Simulation summary

Formula; Case; Theory; Remark; d(S–H) [Å]; Sulfur–zinc bond distance to the surface [Å]; Height above the topmost non-hydrogen atom of the adsorbate-free surface [Å]
hydroxylated wurtzite ZnO(0001) with a bridging OH density of 5.6 × 10¹⁴ cm⁻²; S atom (bonded to 2 H, and to Zn of the surface) of intact adsorbed H2S, coverage 0.92 per nm²; r2SCAN+rVV10; "the slab has an unscreened polarization field; at best metastable, as a reacted form is lower; a bond of the surface opens"; 1.35; 2.49; 1.1